reaction C2* → 2 C* on Ru(0001) precovered with 11.8 F per nm², 1.02 nm² cell | rev-vdW-DF2 (remark: this method missed its lab check on clean surfaces' barriers; the layer rearranges into a higher form than its reference, and a lower one may exist; the barrier may be too high, as the path starts above the reactants' lowest state) | activation barrier from the adsorbed reactant: 1.88 eV
elementary step cyclo[CH₂CH₂CH₂CH₂CH₂CH]* → cyclo[CH₂CH₂CH₂CH₂CHCH]* + H* on the Mo(321) surface | r2SCAN+rVV10//rev-vdW-DF2 (remark: the same calculation in rev-vdW-DF2 missed its lab check) | activation barrier from the adsorbed reactant: 0.16 eV
elementary step Al(CH₃)₃Cl* + * → Al(CH₃)₃* + Cl* on Rh(211) | optB88-vdW//rev-vdW-DF2 (remark: the same calculation in rev-vdW-DF2 missed its lab check; a pose with a barely broken bond is lower; the saddle is mainly another motion than the bond's breaking; further bonds break past the saddle) | activation barrier from the adsorbed reactant: 0.18 eV